First-principles data

According to RPBE//r2SCAN+rVV10, the reaction Cu* + Cl* → Cu vacancy + CuCl(g) at a top Cu atom (originally bonded to 3 Cl) on CuCl(110) (1.60 nm² cell) (remark: not checked against measurements; the whole slab distorted, so it may not be the real surface) has a desorption energy of the etch product of 1.60 eV. According to rev-vdW-DF2//r2SCAN+rVV10, the reaction Al(acac)2* + F* → Al vacancy + AlF(acac)2(g) at a top Al atom (originally bonded to 6 F) on α-AlF3(01-12) at the hexacoordinated surface site (1.92 nm² supercell) (remark: not checked against measurements; a state may be metastable) has a desorption energy of the etch product of 4.89 eV. According to RPBE//r2SCAN+rVV10, the reaction SnI3* + F* → Sn vacancy + SnFI3(g) at a top Sn atom (originally bonded to 6 F) on SnF4(001) slab (1.65 nm² supercell) (remark: not checked against measurements; a state may be metastable) has a desorption energy of the etch product of -0.06 eV. At the rev-vdW-DF2//r2SCAN+rVV10 level, the reaction Zr(SCH3)4* + 4 H* (on O) → Zr vacancy holding 4 H + Zr(SCH3)4(g) at a top Zr atom (originally bonded to 6 O) on clean m-ZrO2(-111) (1.33 nm² supercell) (remark: not checked against measurements; a state may be metastable) shows a desorption energy of the etch product of 4.43 eV. According to ωB97M-V//r2SCAN+rVV10, the reaction Zr(OiPr)* + 3 F* → ZrF3(OiPr)(g) at the added Zr atom (originally bonded to 6 F) on β-ZrF4(100) with one added ZrF4 unit (1.54 nm² cell) (remark: not checked against measurements) has a desorption energy of the etch product of 2.47 eV. At the RPBE//r2SCAN+rVV10 level, the reaction Al(DME)* + 3 F* → Al vacancy + AlF3(DME)(g) (DME = 1,2-dimethoxyethane) at a top Al atom (originally bonded to 3 F and 3 O) on surface-fluorinated α-Al2O3(0001), 10.2 F nm⁻² (restructured surface, 1.37 nm² supercell) (remark: not checked against measurements; a state may be metastable; the surface has many rebuilt forms, and lower ones may exist) shows a desorption energy of the etch product of 2.52 eV. According to rev-vdW-DF2//r2SCAN+rVV10, the reaction Hf(CH3COO)3* + Cl* → Hf vacancy + HfCl(CH3COO)3(g) at a top Hf atom (originally bonded to 4 O and 3 Cl) on chlorinated (-111)-oriented slab of monoclinic HfO2 with 9.2 × 10¹⁴ chlorine atoms per cm² (1.31 nm² supercell) (remark: not checked against measurements; includes the strain of a crowded layer; may include a rearrangement of the surface) has a desorption energy of the etch product of 2.86 eV. According to HSE06-D3(BJ)//r2SCAN+rVV10, the reaction Sc(OiPr)2* + F* → Sc vacancy + ScF(OiPr)2(g) at a top Sc atom (originally bonded to 5 F) on ScF3(100) at its fivefold site (1.62 nm² cell) (remark: not checked against measurements; a state may be metastable; includes a rearrangement of the surface; the vacancy's form may be peculiar to r2SCAN+rVV10) has a desorption energy of the etch product of 5.98 eV.